Simulation summary

Q: What does r²SCAN+rVV10 give for the etch step Cl2(g) → Cl (on a further Si) + Cl (on the site's own Si and its neighbour H), with the surface's Si-H (the named bond) parted (the first reaction of Cl2 near the Si-H end group's bond of (*Si)(*SiH)2SiH) on Si(110), with one H on each top Si atom (1.25 nm² cell) (remark: so low a frequency is only rough)?
A: The lower bound on the transition state's imaginary frequency is 155 cm-1.

Task: estimate the r²SCAN+rVV10 result for a shorted PbTiO3-based FeCAP (P4mm phase, (001) orientation) with Rh(001) electrodes (17 cation planes thick, ending in PbO, fcc Rh strained to fit the film, abrupt single-domain model, planes counted from the interface that the polarization points away from) (remark: not checked against measurements).
Answer: mean cation Bader charge in cation plane 7 1.43 e, mean cation Bader charge in cation plane 8 2.29 e, mean cation Bader charge in cation plane 9 1.43 e, mean cation Bader charge in cation plane 10 2.29 e, mean cation Bader charge in cation plane 11 1.43 e and mean cation Bader charge in cation plane 12 2.29 e